With PBE, we obtain for AlScO₃ (R3c) an elastic constant C33 of 245.7 GPa, an elastic constant C44 of 96.08 GPa, a highest zone-centre vibration of the computed cell of 679.6 cm⁻¹, a Poisson's ratio (Hill average) of 0.267, a longitudinal speed of sound in a polycrystal of 8.833 km/s and a transverse speed of sound in a polycrystal of 4.982 km/s. As measured, AlScO3 (Pnma) has a transverse speed of sound of 4.86 km/s (polycrystal, bulk density 4.15 g/cm3). As measured, AlScO3 (perovskite, Pnma) has a longitudinal speed of sound of 10.08 km/s (isotropic aggregate).
Calculations on NiLiO₆I (P312) with PBE yield an elastic constant C33 of 67.53 GPa, an elastic constant C44 of 7.24 GPa and a Poisson's ratio (Hill average) of 0.307.
With PBEsol, we obtain for Sn₂GeSeTe₂ (P3m1) an elastic constant C33 of 56.93 GPa, an elastic constant C44 of 38.78 GPa, a Poisson's ratio (Hill average) of 0.236, a longitudinal speed of sound in a polycrystal of 3.571 km/s, a transverse speed of sound in a polycrystal of 2.098 km/s and an elastic Debye temperature of 228.8 K.
With PBE, we obtain for InGaAlN3 (P3m1) an elastic constant C33 of 339.9 GPa, an elastic constant C44 of 66.39 GPa, a Poisson's ratio (Hill average) of 0.277, a Vickers hardness (empirical estimate) of 12.28 GPa, a longitudinal speed of sound in a polycrystal of 6.922 km/s and a transverse speed of sound in a polycrystal of 3.845 km/s.
Calculations on TiHf₂C₃ (P3̄m1) with PBE yield an elastic constant C33 of 459.9 GPa, an elastic constant C44 of 183.9 GPa, a Poisson's ratio (Hill average) of 0.204, a longitudinal speed of sound in a polycrystal of 6.778 km/s, a transverse speed of sound in a polycrystal of 4.134 km/s and an elastic Debye temperature of 597.4 K.
With PBEsol, we obtain for Ga₃Al₂BN₆ (P3m1) an elastic constant C33 of 450.2 GPa, an elastic constant C44 of 110.8 GPa, a highest zone-centre vibration of the computed cell of 838.7 cm⁻¹, an energy of mixing from AlB2N3 and AlGa2N3 in the P3m1 structure of 47.77 meV/atom, a Poisson's ratio (Hill average) of 0.250 and a Vickers hardness (empirical estimate) of 19.31 GPa.
Calculations on CdPbTe₂ (R3̄m) with PBE yield an elastic constant C33 of 62.29 GPa and an elastic constant C44 of 21.64 GPa.
Calculations on HgLi₂I₄ (P4̄2m) with PBE yield an elastic constant C33 of 14.71 GPa, an elastic constant C44 of 7.61 GPa, a highest zone-centre vibration of the computed cell of 280.9 cm⁻¹, a Poisson's ratio (Hill average) of 0.297, a longitudinal speed of sound in a polycrystal of 1.921 km/s and a transverse speed of sound in a polycrystal of 1.033 km/s.
With PBEsol, we obtain for ordered InP₀.₆Sb₀.₄ (R3m) an elastic constant C33 of 102.2 GPa, an elastic constant C44 of 21.99 GPa, a Poisson's ratio (Hill average) of 0.302 and a Vickers hardness (empirical estimate) of 3.714 GPa.
Calculations on InAgI₂ (I4/mcm) with PBEsol yield an elastic constant C33 of 35.60 GPa, an elastic constant C44 of 8.77 GPa, a highest zone-centre vibration of the computed cell of 138.0 cm⁻¹, a Poisson's ratio (Hill average) of 0.334, a longitudinal speed of sound in a polycrystal of 2.375 km/s and a transverse speed of sound in a polycrystal of 1.187 km/s.
Calculations on AlInHgO₄ (R3m) with PBE yield an elastic constant C33 of 275.8 GPa and an elastic constant C44 of 5.83 GPa.
With PBEsol, we obtain for Al₂W₃TiC₂ (P3m1) an elastic constant C33 of 345.4 GPa and an elastic constant C44 of 151.7 GPa.
With PBEsol, we obtain for Sn₂GeSi₃N₈ (R3m) an elastic constant C33 of 505.0 GPa, an elastic constant C44 of 138.9 GPa, a Poisson's ratio (Hill average) of 0.232, a Vickers hardness (empirical estimate) of 22.86 GPa, a longitudinal speed of sound in a polycrystal of 8.568 km/s and a transverse speed of sound in a polycrystal of 5.060 km/s.
Calculations on RuPt4 (I4/mmm) with PBE yield an elastic constant C33 of 368.3 GPa and an elastic constant C44 of 96.31 GPa.
With PBEsol, we obtain for Ga₄C₃ (R3̄m) an elastic constant C33 of 259.2 GPa, an elastic constant C44 of 90.60 GPa, a Poisson's ratio (Hill average) of 0.217, a longitudinal speed of sound in a polycrystal of 6.832 km/s, a transverse speed of sound in a polycrystal of 4.107 km/s and an elastic Debye temperature of 586.6 K.
Calculations on In₂Te₅ (I4/m) with PBEsol yield an elastic constant C33 of 53.82 GPa, an elastic constant C44 of 12.08 GPa, a highest zone-centre vibration of the computed cell of 186.9 cm⁻¹, a Poisson's ratio (Hill average) of 0.193, a longitudinal speed of sound in a polycrystal of 2.539 km/s and a transverse speed of sound in a polycrystal of 1.567 km/s.
Calculations on BaSrNF (R3m) with PBE yield an elastic constant C33 of 71.72 GPa, an elastic constant C44 of 14.93 GPa, a Poisson's ratio (Hill average) of 0.284, a longitudinal speed of sound in a polycrystal of 4.023 km/s, a transverse speed of sound in a polycrystal of 2.209 km/s and an elastic Debye temperature of 261.6 K.
Calculations on NiCo₂Fe (P4/mmm) with PBEsol yield an elastic constant C33 of 289.4 GPa, an elastic constant C44 of 165.6 GPa and a Poisson's ratio (Hill average) of 0.299.
Calculations on MoZrS₄ (P6̄m2) with GFN1-xTB (tight binding) (remark: doubtful: it relaxed to a cell whose proportions differ from the given one's by over 8%) yield an elastic constant C33 of 76.06 GPa, an elastic constant C44 of 7.17 GPa and a Poisson's ratio (Hill average) of 0.332.
Calculations on AgCa (R3̄m) with PBE yield an elastic constant C33 of 62.95 GPa, an elastic constant C44 of 14.63 GPa, a Poisson's ratio (Hill average) of 0.304, a longitudinal speed of sound in a polycrystal of 3.492 km/s, a transverse speed of sound in a polycrystal of 1.854 km/s and an elastic Debye temperature of 208.8 K.
With LDA, we obtain for ZnPbTe₂ (P6₃mc) an elastic constant C33 of 34.28 GPa, an elastic constant C44 of 5.33 GPa and a Poisson's ratio (Hill average) of 0.313.
Calculations on TiSiC₂ (P3m1) with PBE yield an elastic constant C33 of 327.2 GPa, an elastic constant C44 of 45.24 GPa, a Poisson's ratio (Hill average) of 0.313, a longitudinal speed of sound in a polycrystal of 8.989 km/s, a transverse speed of sound in a polycrystal of 4.694 km/s and an elastic Debye temperature of 686.0 K.
Calculations on Hf₂AgN₃ (R3̄m) with PBEsol yield an elastic constant C33 of 385.2 GPa, an elastic constant C44 of 17.74 GPa and a Poisson's ratio (Hill average) of 0.375.
With PBEsol, we obtain for Cr₂Nb₂CN (P4mm) an elastic constant C33 of 523.9 GPa, an elastic constant C44 of 126.0 GPa, a Poisson's ratio (Hill average) of 0.261, a longitudinal speed of sound in a polycrystal of 8.165 km/s, a transverse speed of sound in a polycrystal of 4.646 km/s and an elastic Debye temperature of 689.5 K.